Calculated properties

crystal, space group, system, method, remark, result
NbTi2WS8, "P-6m2, no. 187", -, PBE+D3(BJ), -, ρ 4.802 g cm⁻³; mean NN distance 2.429 angstrom; a 3.261 angstrom; c 23.62 angstrom; average Nb-site bond length (6 nearest neighbors) 2.456 angstrom
GeSi3C4, "R3m, no. 160", -, PET-MAD-S 1.6 (machine-learned potential), -, V/N 10.8 Å^3/atom
VNbO4, I-4m2, -, GGA-PBEsol, -, electronic DOS in a window of about ±0.2 eV centered on the Fermi energy 0.575 states/eV per atom; electron spin polarization in an energy window around EF 89.72 %; maximum atom-resolved spin moment 1.647 μ_B; ΔE relative to Pc 42.22 meV atom⁻¹
Fe4Os4La3B6, "Fmm2, no. 42", -, GGA-PBEsol, -, ρ 11.07 g cm⁻³; mean NN distance 2.231 angstrom; a 5.304 angstrom; b-axis length 9.822 angstrom; c 16.88 angstrom; average Os-site bond length (4 nearest neighbors) 2.203 angstrom
Mg7FeRh3Cu3, P63/mmc, -, GGA-PBE, -, a 8.204 angstrom; c 8.026 angstrom
V2Hf2Pb4O13, "Imm2, no. 44", -, PBE+U, -, V/N 14.1 Å^3/atom
Al5GaIn2N8, "P3m1, no. 156", +1.6% (0001) biaxial strain, GGA-PBE, -, V/N 12.3 Å^3/atom
Mo2WTaSi8, "Cmm2, no. 35", -, GGA-PBEsol, -, a 4.549 angstrom; b-axis length 7.906 angstrom; c 9.088 angstrom; ρ 7.940 g cm⁻³; mean NN distance 2.610 angstrom; shortest Si–X distance (X in the first shell) 2.594 angstrom
tetragonal tungstia, "P4/nmm, no. 129", -1% (001) biaxial strain, r²SCAN, without LO-TO splitting, highest Γ-point phonon frequency 1090 cm^-1
Zr2Nb4C3, P-3m1, -, PET-OMat-S (machine-learned potential), -, frequency of the lowest Γ-point optical mode (negative values denote imaginary frequencies) 44.46 cm^-1
Mo4SSeTe6, "Pm, no. 6", +1% uniaxial deformation along [010], r2SCAN+D3(BJ), -, V/N 23.8 Å^3/atom
Co3MgO4, "P2/m, no. 10", -3.6% uniaxial deformation along [010], rigid-ion Morse (force field), doubtful, "ΔE vs. the undeformed cell 10.40 meV atom⁻¹; uniaxial stress (+ tensile, − compressive) -9.960 GPa"
Ge3Si3N8, "Imm2, no. 44", "+3% (001) biaxial strain, out-of-plane dimension fixed", HSE06@PBE, -, theoretical smallest direct gap 3.261 eV
Cr2ThSi2, "I4/mmm, no. 139", "+3% (001) biaxial strain, out-of-plane dimension fixed", PET-OMat-S (machine-learned potential), -, ΔE vs. the undeformed cell 21.70 meV atom⁻¹; mean in-plane stress σ∥ (positive = tensile) 6.374 GPa
InPtLa, "P-62m, no. 189", -, GGA-PBE, -, V/N 24.3 Å^3/atom
Bi2O2Se, I4/mmm, +0.75% uniaxial strain along [001], GGA-PBE, -, frequency of the lowest Γ-point optical mode (negative values denote imaginary frequencies) 21.84 cm^-1